First-principles data

Calculations on HfSi2O6 (space group C2) (under biaxial strain of +1.6% in the (001) plane, other dimensions fixed) with PBE yield a CBM effective mass of 0.58 m0.

Calculations on Ca3SnI8 (space group P3m1) with vdW-DF-cx yield a CBM effective mass of 0.41 m0.

With TASK, we obtain for WMoTe4 (space group C2/m) (-0.75% uniaxial strain along [010]) (remark: doubtful) a CBM effective mass of 0.50 m0.

Calculations on Ti2CaBaO6 (space group Pm) (P = 8 GPa) with PBEsol yield a CBM effective mass of 0.56 m0.

Calculations on In3GaO6 (space group Pm) ([100] axis strained uniaxially by +2%) with optB88-vdW yield a CBM effective mass of 0.15 m0.

With LDA, we obtain for a 2D sheet of SiPH6F a CBM effective mass of 0.48 m0.

With revPBE+D3(BJ), we obtain for AlGaCu2O4 (space group P-3m1) ([0001] axis strained uniaxially by +2%) a CBM effective mass of 0.52 m0.

Calculations on thortveitite-type In2Ge2O7 (space group C2/m) with PBEsol yield a CBM effective mass of 0.24 m0.

With PBEsol, we obtain for SnTiBa2O6 (space group P4/mmm) (+1% (110) biaxial strain) a CBM effective mass of 0.39 m0.

With rSCAN, we obtain for TiSiO4 (space group P63mc) a CBM effective mass of 3.11 m0.

Calculations on a 2D sheet of HSnPO3 (uniaxial strain ε_yy = +2.25%, y in-plane and ⊥ shortest lattice vector) with r2SCAN yield a CBM effective mass of 1.67 m0.

With PBE, we obtain for Al3GaO6 (space group R-3) ([11-20] axis strained uniaxially by +1%) a CBM effective mass of 0.36 m0.